Crystal	Symmetry	Functional	Maximum magnetic moment on an individual atom [μ_B]	Saturation magnetic polarisation Js [T]	Energy change from FM to the most stable non-FM ordering [meV per magnetic atom]
Co2Cs5O7	Fmmm, orthorhombic	r2SCAN+U	2.84	0.03	-300